When rhombohedral TiCoSi4(11-20) [R-3m, no. 166] (d_slab = 9.0 Å) is calculated with GGA-PBEsol, the electron work function is 4.5 eV.
When trigonal RbLiSnCl6(11-20) [P312, no. 149] (d_slab = 13.0 Å) is calculated with HSE12, the calculated Eg (direct) is 3.336 eV.